First-principles data

Calculations on neutral interstitial N in Y2Nb2C3 (P-1, no. 2) (supercell size: 35 atoms) with DFT (PBEsol) yield a near-Fermi-level density of states (DOS, window half-width ≈ 0.4 eV) of 0.430 states/eV per atom.
With DSH, we obtain for a neutral Ga-site vacancy in Mg2In3GaO8 (R-3m, no. 166) (supercell size: 56 atoms) a net spin magnetization integrated over the cell of 3 Bohr magnetons and a maximum spin magnetic moment on a single atom of 0.403 Bohr magnetons.
Calculations on a Ni-for-Al substitution (site 2 of 3) in SrGa2Al6 (P4/mmm, no. 123) (site fraction 1/24) with hybrid DFT (HSE06) (remark: doubtful) yield an energy of substitution of -0.67 eV.
With hybrid DFT (HSE06), we obtain for LaCu2F6 (C2/m, no. 12) a total magnetic moment per atom of 0.11 μ_B/atom.
With DFT (r2SCAN), we obtain for the (1 0 1) facet of Ta3Mo4 (I4/mmm, no. 139) (film thickness 9.5 Å) a γ_surf of 3.53 J m-2.
Calculations on a Zr-for-Bi substitution in kawazulite (Bi2Te2Se) (site fraction 1/14) with HSE06+D3(BJ) (remark: doubtful: it includes the strain energy of another functional's geometry) yield an energy of substitution of -1.80 eV.
With DFT (PBEsol), we obtain for the (0 1 0) facet of Sr2Ag2In (C2/c, no. 15) (film thickness 9.1 Å) a mean NN distance of 2.954 angstrom, a vertical distance between the film's topmost and bottommost nuclei of 7.766 angstrom and a shortest interatomic distance of 2.735 angstrom.
Calculations on Ta2NbB4 (P1, no. 1) with DFT (r2SCAN) yield a D_calc of 11.41 g/cm^3, a mean NN distance of 2.066 angstrom, a lattice constant a of 4.548 angstrom, a b-axis lattice constant of 4.549 angstrom, a c of 7.375 angstrom and an average distance from Ta to its 7 nearest neighbors of 2.415 angstrom.
Calculations on Mg8Pt4Pd2ZnIn (P2/m, no. 10) with AM05 yield a near-Fermi-level density of states (DOS, window half-width ≈ 0.4 eV) of 0.314 states/eV per atom.
With PBEsol+U, we obtain for inverse spinel Mg2TiO4 (Imma) a computed width of the largest electronic gap close to EF of 3.097 eV and a computed HOMO-LUMO energy gap ΔEHL of 3.097 eV.
With DFT (PBEsol), we obtain for Al2Te5 (I4/m, no. 87) a compression modulus of 22 GPa.
With DFT (r2SCAN), we obtain for MgIr2In (P4/mmm) a lattice constant a of 4.448 angstrom and a c of 3.184 angstrom.